According to hybrid DFT (HSE06), substitutional Zr on the Y site (Zr_Y) in bixbyite yttrium(III) oxide (charge 0, spin 1/2, on the Y site with 6 O at a mean 2.28 Å, about C3 symmetry, nucleus: Y with 6 O at 2.25 to 2.33 Å, 3.52 Å from the atom with the most spin, mean of 3 alike) (remark: hardly checked against measurements for such a metal; the isotropic part lacks core polarization) has an isotropic part of the ⁸⁹Y hyperfine tensor of -4.15 MHz and an A_dip(⁸⁹Y) (A∥ = A_iso + 2A_dip) of 0.11 MHz.